{"compound": "triclinic Ag4Au7Ga", "space_group": "P-1", "method": "DFT-r2SCAN", "Drude plasma energy ħΩ_p [eV]": 5.93, "root mean square (RMS) electron velocity on the Fermi surface [×10⁵ m/s]": 10.0, "resistivity–mean free path product (ρλ) [×10⁻¹⁶ Ω m²]": 14.5, "lowest plasma frequency ωp [eV]": 4.91, "max. plasma freq. [eV]": 6.66, "product of bulk resistivity and mean free path (ρ0λ) along the optimal axis [×10⁻¹⁶ Ω m²]": 12.0}
{"compound": "rhombohedral BaCuZn2", "space_group": "R3m", "method": "DFT-r2SCAN", "Drude plasma energy ħΩ_p [eV]": 5.14, "root mean square (RMS) electron velocity on the Fermi surface [×10⁵ m/s]": 6.86, "resistivity–mean free path product (ρλ) [×10⁻¹⁶ Ω m²]": 14.5, "lowest plasma frequency ωp [eV]": 2.82, "max. plasma freq. [eV]": 5.97, "product of bulk resistivity and mean free path (ρ0λ) along the optimal axis [×10⁻¹⁶ Ω m²]": 11.3}
{"compound": "SrLa4In5", "space_group": "P4/mmm", "method": "DFT-r2SCAN", "Drude plasma energy ħΩ_p [eV]": 3.15, "root mean square (RMS) electron velocity on the Fermi surface [×10⁵ m/s]": 5.00, "resistivity–mean free path product (ρλ) [×10⁻¹⁶ Ω m²]": 29.6, "lowest plasma frequency ωp [eV]": 2.58, "max. plasma freq. [eV]": 3.40, "product of bulk resistivity and mean free path (ρ0λ) along the optimal axis [×10⁻¹⁶ Ω m²]": 24.0}
{"compound": "tetragonal LaY2Pd2", "space_group": "P4/mbm", "method": "DFT-r2SCAN", "Drude plasma energy ħΩ_p [eV]": 2.83, "root mean square (RMS) electron velocity on the Fermi surface [×10⁵ m/s]": 2.59, "resistivity–mean free path product (ρλ) [×10⁻¹⁶ Ω m²]": 17.1, "lowest plasma frequency ωp [eV]": 2.61, "max. plasma freq. [eV]": 3.23, "product of bulk resistivity and mean free path (ρ0λ) along the optimal axis [×10⁻¹⁶ Ω m²]": 13.7}
{"compound": "trigonal Ti2TaSe6", "space_group": "P-31m", "method": "r²SCAN+rVV10", "Drude plasma energy ħΩ_p [eV]": 2.86, "root mean square (RMS) electron velocity on the Fermi surface [×10⁵ m/s]": 4.13, "resistivity–mean free path product (ρλ) [×10⁻¹⁶ Ω m²]": 25.8, "lowest plasma frequency ωp [eV]": 1.08, "max. plasma freq. [eV]": 3.42, "product of bulk resistivity and mean free path (ρ0λ) along the optimal axis [×10⁻¹⁶ Ω m²]": 18.2}
{"compound": "orthorhombic PuPd", "space_group": "Pnma", "method": "DFT-r2SCAN", "Drude plasma energy ħΩ_p [eV]": 3.07, "root mean square (RMS) electron velocity on the Fermi surface [×10⁵ m/s]": 2.73, "resistivity–mean free path product (ρλ) [×10⁻¹⁶ Ω m²]": 17.8, "spin polarization of the current [%]": -50}
{"compound": "orthorhombic Zr3Ti4As4", "space_group": "Immm", "method": "DFT-r2SCAN", "Drude plasma energy ħΩ_p [eV]": 2.80, "root mean square (RMS) electron velocity on the Fermi surface [×10⁵ m/s]": 3.20, "resistivity–mean free path product (ρλ) [×10⁻¹⁶ Ω m²]": 20.9, "lowest plasma frequency ωp [eV]": 2.65, "max. plasma freq. [eV]": 2.92, "product of bulk resistivity and mean free path (ρ0λ) along the optimal axis [×10⁻¹⁶ Ω m²]": 18.6}
{"compound": "tetragonal La2Pt3CuSi4", "space_group": "P-4m2", "method": "DFT-r2SCAN", "Drude plasma energy ħΩ_p [eV]": 4.71, "root mean square (RMS) electron velocity on the Fermi surface [×10⁵ m/s]": 6.23, "resistivity–mean free path product (ρλ) [×10⁻¹⁶ Ω m²]": 14.1, "lowest plasma frequency ωp [eV]": 3.32, "max. plasma freq. [eV]": 5.27, "product of bulk resistivity and mean free path (ρ0λ) along the optimal axis [×10⁻¹⁶ Ω m²]": 11.5}
{"compound": "tetragonal V3Fe5B2", "space_group": "P4/mbm", "method": "DFT-r2SCAN", "Drude plasma energy ħΩ_p [eV]": 2.72, "root mean square (RMS) electron velocity on the Fermi surface [×10⁵ m/s]": 2.82, "resistivity–mean free path product (ρλ) [×10⁻¹⁶ Ω m²]": 20.1, "lowest plasma frequency ωp [eV]": 1.25, "max. plasma freq. [eV]": 4.37, "product of bulk resistivity and mean free path (ρ0λ) along the optimal axis [×10⁻¹⁶ Ω m²]": 8.31}
{"compound": "tetragonal Co2NiPdN", "space_group": "P4/mmm", "method": "DFT-r2SCAN", "Drude plasma energy ħΩ_p [eV]": 2.86, "root mean square (RMS) electron velocity on the Fermi surface [×10⁵ m/s]": 2.23, "resistivity–mean free path product (ρλ) [×10⁻¹⁶ Ω m²]": 16.5, "lowest plasma frequency ωp [eV]": 2.85, "max. plasma freq. [eV]": 2.86, "product of bulk resistivity and mean free path (ρ0λ) along the optimal axis [×10⁻¹⁶ Ω m²]": 16.1}
{"compound": "rhombohedral CaMgAu4Sn2", "space_group": "R-3m", "method": "DFT-r2SCAN", "Drude plasma energy ħΩ_p [eV]": 5.04, "root mean square (RMS) electron velocity on the Fermi surface [×10⁵ m/s]": 8.16, "resistivity–mean free path product (ρλ) [×10⁻¹⁶ Ω m²]": 16.4, "lowest plasma frequency ωp [eV]": 4.57, "max. plasma freq. [eV]": 5.26, "product of bulk resistivity and mean free path (ρ0λ) along the optimal axis [×10⁻¹⁶ Ω m²]": 15.1}
{"compound": "La6Mg3Zn", "space_group": "P21/m", "method": "DFT-r2SCAN", "Drude plasma energy ħΩ_p [eV]": 1.57, "root mean square (RMS) electron velocity on the Fermi surface [×10⁵ m/s]": 1.74, "resistivity–mean free path product (ρλ) [×10⁻¹⁶ Ω m²]": 37.9, "lowest plasma frequency ωp [eV]": 1.34, "max. plasma freq. [eV]": 1.88, "product of bulk resistivity and mean free path (ρ0λ) along the optimal axis [×10⁻¹⁶ Ω m²]": 27.7}
{"compound": "Nb2W2Mo3", "space_group": "C2/m", "method": "DFT-r2SCAN", "Drude plasma energy ħΩ_p [eV]": 6.77, "root mean square (RMS) electron velocity on the Fermi surface [×10⁵ m/s]": 7.89, "resistivity–mean free path product (ρλ) [×10⁻¹⁶ Ω m²]": 9.07, "lowest plasma frequency ωp [eV]": 6.41, "max. plasma freq. [eV]": 7.16, "product of bulk resistivity and mean free path (ρ0λ) along the optimal axis [×10⁻¹⁶ Ω m²]": 8.29}
{"compound": "monoclinic Ce2Mo2C3", "space_group": "C2/m", "method": "DFT-r2SCAN", "Drude plasma energy ħΩ_p [eV]": 2.25, "root mean square (RMS) electron velocity on the Fermi surface [×10⁵ m/s]": 2.17, "resistivity–mean free path product (ρλ) [×10⁻¹⁶ Ω m²]": 22.9, "lowest plasma frequency ωp [eV]": 1.80, "max. plasma freq. [eV]": 2.85, "product of bulk resistivity and mean free path (ρ0λ) along the optimal axis [×10⁻¹⁶ Ω m²]": 16.8}
{"compound": "tetragonal Ca2MnPd4Ge3", "space_group": "P-4m2", "method": "DFT-r2SCAN", "Drude plasma energy ħΩ_p [eV]": 3.45, "root mean square (RMS) electron velocity on the Fermi surface [×10⁵ m/s]": 4.27, "resistivity–mean free path product (ρλ) [×10⁻¹⁶ Ω m²]": 18.5, "lowest plasma frequency ωp [eV]": 2.71, "max. plasma freq. [eV]": 3.76, "product of bulk resistivity and mean free path (ρ0λ) along the optimal axis [×10⁻¹⁶ Ω m²]": 15.5}
{"compound": "Cr3Ni2Rh6", "space_group": "P-1", "method": "DFT-r2SCAN", "Drude plasma energy ħΩ_p [eV]": 2.53, "root mean square (RMS) electron velocity on the Fermi surface [×10⁵ m/s]": 1.81, "resistivity–mean free path product (ρλ) [×10⁻¹⁶ Ω m²]": 15.5, "lowest plasma frequency ωp [eV]": 2.25, "max. plasma freq. [eV]": 2.83, "product of bulk resistivity and mean free path (ρ0λ) along the optimal axis [×10⁻¹⁶ Ω m²]": 13.4}